{"formula": "CoNi2Si6", "sg": "Immm", "case": "at 2.5 GPa", "xc": "DFT-PBEsol", "mean atomic volume [Å³/atom]": 13}